When the gas-phase dissociation GaMe2(hmds)⁺ → GaMe(hmds)⁺ + CH3 (hmds: bis(trimethylsilyl)amido) is calculated with ωB97M-V//ωB97X-D3(BJ) (remark: not checked against measurements), the dissociation energy at 0 K is 1.02 eV.
We ran ωB97M-V//ωB97X-D3(BJ) on the gas-phase dissociation Cu(nacnac)(CNMe)⁺ → Cu(nacnac) + CNMe⁺ (CNMe: methyl isocyanide, nacnac: N,N'-dimethyl-2,4-pentanediiminato) (remark: not checked against measurements) and found that its dissociation energy at 0 K is 6.77 eV.